| compound | case | functional | remark | result |
|---|---|---|---|---|
| amorphous InGaZnO4 (cooled at 270 K/ps) | In atom (bonded to 6 O; 2.89 Å from the defect) at interstitial H (charge +1; as a hydroxyl; nearest metals Ga at 2.4 Å, Zn at 2.5 Å, Zn at 2.6 Å, In at 2.9 Å and Zn at 2.9 Å) | LAK on r²SCAN geometries | such values missed their lab check, which had only other elements; a learned potential made the glass; includes a lasting rearrangement of the glass | indium-115 quadrupolar coupling C_Q 247 MHz |
| In-Ga-Zn oxide (amorphous, 10:1:1 metal atomic ratio) | In atom (bonded to 5 O; 2.73 Å from the defect) at an O vacancy holding one H (charge +1; as H on metal; the missing O was bonded to 4 In; nearest metals In at 2.0 Å, In at 2.3 Å, In at 2.6 Å, In at 2.7 Å and Ga at 3.4 Å) | LAK on r²SCAN geometries | such values missed their lab check, which had only other elements; a learned potential made the glass | indium-115 quadrupolar coupling C_Q 361 MHz |
| amorphous In-Ga-Zn oxide (In:Ga:Zn = 5:1:6) | In atom (bonded to 6 O; 3.47 Å from the defect) at an O vacancy (charge +2; the missing O was bonded to 1 In and 3 Zn; nearest metals Zn at 1.8 Å, Zn at 2.4 Å, Zn at 2.5 Å, Zn at 2.9 Å and In at 3.2 Å) | HSE06 on r²SCAN geometries | such values missed their lab check, which had only other elements; a learned potential made the glass | indium-115 quadrupolar coupling C_Q 167 MHz |
| a-InZnO (In:Zn = 2:1) | In atom (bonded to 5 O; to 6 O without the defect; 2.18 Å from the defect) at an O vacancy (charge +2; the missing O was bonded to 3 In and 1 Zn; nearest metals In at 2.1 Å, In at 2.2 Å, Zn at 2.3 Å, In at 2.7 Å and Zn at 3.2 Å) | LAK on r²SCAN geometries | such values missed their lab check, which had only other elements; a learned potential made the glass; includes a lasting rearrangement of the glass | indium-115 quadrupolar coupling C_Q 237 MHz |
| a-InGaO (In:Ga = 3:1) | In atom (bonded to 5 O; 3.28 Å from the defect) at an O vacancy (charge 0; the missing O was bonded to 3 In and 1 Ga; nearest metals Ga at 1.5 Å, In at 1.8 Å, In at 2.4 Å, In at 3.3 Å and Ga at 3.3 Å) | LAK on r²SCAN geometries | such values missed their lab check, which had only other elements; a learned potential made the glass | indium-115 quadrupolar coupling C_Q -256 MHz |
| In-Ga-Zn oxide (amorphous, 4:2:3 metal atomic ratio) | In atom (with a share of the trapped electrons; neighbours O at 2.15, 2.29 and 2.39 Å; nearest metal Zn at 2.67 Å; 1.36 Å from the defect) at an O vacancy (charge 0; the missing O was bonded to 1 In, 1 Ga and 1 Zn; nearest metals In at 1.4 Å, Zn at 1.9 Å, Zn at 2.7 Å, Ga at 3.1 Å and In at 3.4 Å) | HSE06 on r²SCAN geometries | such values missed their lab check, which had only other elements; a learned potential made the glass | indium-115 quadrupolar coupling C_Q -478 MHz; EFG tensor asymmetry 0.13 |
| In-Ga-Zn oxide (amorphous, 1:1:2 metal atomic ratio) | In atom (bonded to 6 O; 3.86 Å from the defect) at an O vacancy (charge 0; the missing O was bonded to 2 Ga and 1 Zn; nearest metals Ga at 1.6 Å, Ga at 1.6 Å, Zn at 2.4 Å, Zn at 3.2 Å and Zn at 3.6 Å) | LAK on r²SCAN geometries | such values missed their lab check, which had only other elements; a learned potential made the glass | indium-115 quadrupolar coupling C_Q -241 MHz |
| In-Ga-Zn oxide (amorphous, 1:1:4 metal atomic ratio) | In atom (bonded to 5 O; 3.45 Å from the defect) at interstitial H (charge +1; as a hydroxyl; nearest metals Zn at 2.5 Å, Zn at 2.5 Å, Zn at 2.6 Å, Zn at 2.7 Å and Ga at 3.2 Å) | LAK on r²SCAN geometries | such values missed their lab check, which had only other elements; a learned potential made the glass | indium-115 quadrupolar coupling C_Q -249 MHz |
| In-Ga-Zn oxide (amorphous, 1:4:1 metal atomic ratio) | In atom (bonded to 5 O at 2.06 to 2.25 Å), pristine, quenched model 2 | r²SCAN with semicore states | such values missed their lab check, which had only other elements; a learned potential made the glass | indium-115 quadrupolar coupling C_Q -244 MHz |
| In-Ga-Zn oxide (amorphous, 2:2:1 metal atomic ratio) | In atom (bonded to 6 O at 2.12 to 2.33 Å), pristine, quenched model 8 | DFT-r2SCAN | such values missed their lab check, which had only other elements; a learned potential made the glass; the sign means little, as η is near 1 | indium-115 quadrupolar coupling C_Q 160 MHz; EFG tensor asymmetry 0.93 |
| a-InZnO (In:Zn = 5:1) | In atom (bonded to 6 O at 2.15 to 2.25 Å), pristine, quenched model 2 | DFT-r2SCAN | such values missed their lab check, which had only other elements; a learned potential made the glass | indium-115 quadrupolar coupling C_Q 123 MHz; EFG tensor asymmetry 0.18 |
| In-Ga-Zn oxide (amorphous, 4:1:1 metal atomic ratio) | In atom (bonded to 5 O; 2.62 Å from the defect) at interstitial H (charge +1; as a hydroxyl; nearest metals Zn at 2.4 Å, In at 2.5 Å, In at 2.6 Å, In at 2.7 Å and In at 2.7 Å) | HSE06 on r²SCAN geometries | such values missed their lab check, which had only other elements; a learned potential made the glass; the sign means little, as η is near 1 | indium-115 quadrupolar coupling C_Q 205 MHz |
| amorphous In-Ga-Zn oxide (In:Ga:Zn = 3:1:2) | In atom (neighbours O at 2.06, 2.12, 2.16 and 2.18 Å; H at 1.87 Å; nearest metal Zn at 3.08 Å; 1.87 Å from the defect) at an O vacancy holding one H (charge +1; as H on metal; the missing O was bonded to 3 In; nearest metals In at 2.1 Å, In at 2.2 Å, In at 2.6 Å, Zn at 3.3 Å and Zn at 3.5 Å) | DFT-r2SCAN | such values missed their lab check, which had only other elements; a learned potential made the glass | indium-115 quadrupolar coupling C_Q 97 MHz; EFG tensor asymmetry 0.79 |
| In-Ga-Zn oxide (amorphous, 1:2:1 metal atomic ratio) | In atom (bonded to 5 O; to 4 O without the defect; 3.36 Å from the defect) at interstitial H (charge -1; as H on metal; nearest metals In at 1.8 Å, In at 2.6 Å, In at 3.2 Å, In at 3.4 Å and Ga at 3.4 Å) | LAK on r²SCAN geometries | such values missed their lab check, which had only other elements; a learned potential made the glass; usually not the lowest form at this charge | indium-115 quadrupolar coupling C_Q -325 MHz |
| a-InZnO (In:Zn = 1:3) | In atom (with a share of the trapped electrons; neighbours O at 2.11, 2.24, 2.26 and 2.44 Å; nearest metal Zn at 2.74 Å; 1.89 Å from the defect) at an O vacancy (charge 0; the missing O was bonded to 1 In and 3 Zn; nearest metals Zn at 1.7 Å, In at 1.9 Å, Zn at 2.1 Å, Zn at 2.4 Å and Zn at 3.2 Å) | HSE06 on r²SCAN geometries | such values missed their lab check, which had only other elements; a learned potential made the glass; it may ionize in a larger cell | indium-115 quadrupolar coupling C_Q -243 MHz; EFG tensor asymmetry 0.20 |
| a-In2O3 | In atom (bonded to 6 O; 3.51 Å from the defect) at interstitial H (charge -1; as a hydroxyl; nearest metals In at 2.6 Å, In at 2.7 Å, In at 2.8 Å, In at 2.8 Å and In at 3.1 Å) | LAK on r²SCAN geometries | such values missed their lab check, which had only other elements; a learned potential made the glass; it may ionize in a larger cell; metals trap two of the electrons, and in HSE06 such forms are almost never as stable as charge +1; includes a lasting rearrangement of the glass | indium-115 quadrupolar coupling C_Q 201 MHz |
| a-InGaO (In:Ga = 1:1) | In atom (bonded to 5 O at 2.07 to 2.30 Å), pristine, quenched model 1 | DFT-r2SCAN | such values missed their lab check, which had only other elements; a learned potential made the glass | indium-115 quadrupolar coupling C_Q -205 MHz; EFG tensor asymmetry 0.89 |
| amorphous In-Ga oxide (In:Ga = 2:1) | In atom (bonded to 5 O; to 6 O without the defect; 2.60 Å from the defect) at an O vacancy holding one H (charge +1; as H on metal; the missing O was bonded to 3 In and 1 Ga; nearest metals In at 2.1 Å, Ga at 2.1 Å, In at 2.4 Å, In at 2.6 Å and In at 3.3 Å) | DFT-r2SCAN | such values missed their lab check, which had only other elements; a learned potential made the glass | indium-115 quadrupolar coupling C_Q -208 MHz; EFG tensor asymmetry 0.74 |
| In-Ga-Zn oxide (amorphous, 3:1:1 metal atomic ratio) | In atom (bonded to 5 O; 3.48 Å from the defect) at an O vacancy holding two H (charge 0; as two H on metals; the missing O was bonded to 1 In and 3 Zn; nearest metals Zn at 1.9 Å, Zn at 2.1 Å, In at 2.1 Å, Zn at 2.8 Å and Zn at 3.3 Å) | HSE06 on r²SCAN geometries | such values missed their lab check, which had only other elements; a learned potential made the glass | indium-115 quadrupolar coupling C_Q 231 MHz |
| In-Ga-Zn oxide (amorphous, 5:1:3 metal atomic ratio) | In atom (bonded to 6 O; 3.17 Å from the defect) at an O vacancy holding two H (charge +2; as one H on metal and a hydroxyl; the missing O was bonded to 2 In and 1 Zn; nearest metals In at 2.0 Å, In at 2.1 Å, Zn at 2.3 Å, In at 3.2 Å and Zn at 3.3 Å) | HSE06 on r²SCAN geometries | such values missed their lab check, which had only other elements; a learned potential made the glass | indium-115 quadrupolar coupling C_Q 106 MHz |
| a-InZnO (In:Zn = 1:1) | In atom (neighbours O at 2.10, 2.18, 2.18, 2.19, 2.27 and 2.42 Å; nearest metal In at 3.23 Å; 3.53 Å from the defect) at an O vacancy (charge +2; the missing O was bonded to 3 In and 1 Zn; nearest metals In at 2.1 Å, Zn at 2.5 Å, In at 2.6 Å, In at 2.6 Å and In at 3.5 Å) | LAK on r²SCAN geometries | such values missed their lab check, which had only other elements; a learned potential made the glass; includes a lasting rearrangement of the glass | indium-115 quadrupolar coupling C_Q 217 MHz; EFG tensor asymmetry 0.26 |
| In-Ga-Zn oxide (amorphous, 2:1:1 metal atomic ratio) | In atom (bonded to 5 O; 3.13 Å from the defect) at interstitial H (charge +1; as a hydroxyl; nearest metals In at 2.5 Å, Ga at 2.7 Å, In at 2.7 Å, In at 2.8 Å and In at 3.1 Å) | HSE06 on r²SCAN geometries | such values missed their lab check, which had only other elements; a learned potential made the glass | indium-115 quadrupolar coupling C_Q -247 MHz |